Calculated properties

AlGa5N6 [P-6m2] / PBE+D3(BJ) / wavenumber of the lowest-lying optical phonon at the Brillouin zone centre (negative if imaginary) -31.04 1/cm